Simulation summary

RhSbS (space group Pca2_1) | r2SCAN+rVV10 | modulus of elasticity in shear: 83 GPa | Young's modulus E: 208 GPa
Sc4GeTe4 (space group P2_1/m) | r2SCAN+rVV10 | modulus of elasticity in shear: 27 GPa | Young's modulus E: 67 GPa
Zr3TiN4 (space group R-3m) | r2SCAN meta-GGA | modulus of elasticity in shear: 164 GPa | Young's modulus E: 408 GPa
SnN2 (space group Pa-3) | r2SCAN meta-GGA | modulus of elasticity in shear: 158 GPa | Young's modulus E: 379 GPa